DFT results

Formula  Space group  Functional  Remark  Mixing energy relative to Bi$_{2}$InSe$_{4}$Cl and Bi$_{2}$InTe$_{4}$Cl in the C2/m structure [meV atom⁻¹]
Bi$_{2}$InTeSe$_{3}$Cl  #8  HSE06  doubtful: it includes the strain energy of another functional's geometry  -4.890